zinc-blende GaAs, N_As–v_Ga, charge -1, spin 1, about Cs symmetry, nucleus: As with 3 Ga at 2.44 to 2.46 Å, with the most spin, mean of 2 alike
functional: DFT-HSE06
quadrupole coupling eQVzz/h of ⁷⁵As: 85.0 MHz
field-gradient asymmetry η: 0.17
net spin on the atom (in its Voronoi cell): 0.460 electrons
net s spin on the atom (in its PAW sphere): 0.021 electrons
net p spin on the atom (in its PAW sphere): 0.229 electrons